SrPd2Bi2 (P4/nmm): calculated and measured properties

Band gap. Measurements give 0 eV (CaBe2Ge2 type, a metal, no gap). Calculations give 0.00 eV with hybrid DFT (HSE06), 0.00 eV with DFT (PBE), 0.00 eV with DFT (r2SCAN) and 0.00 eV with r2SCAN+rVV10.